r2SCAN run on beta-Ga2O3 (C2/m), interstitial O, in its lowest form at each charge (remark: not checked against measurements) finished: charge-state +1 relaxation volume, Fermi level pinned to the valence band edge = 9.0 Å³, charge-state +1 relaxation volume, Fermi level pinned to the conduction band edge = 16.2 Å³